Within HSE06, the S_O-Ti_Hf associate in monoclinic HfO2 (charge state -1, total spin 1/2, O site with CN = 3 (avg. O–Hf 2.08 Å), point group ≈ C1) is found to have an integrated spin density summed over all Hf sites of 0.02 electrons, an integrated spin density summed over all O sites of 0.08 electrons, an integrated spin density summed over all S sites of 0.01 electrons and an integrated spin density summed over all Ti sites of 0.89 electrons.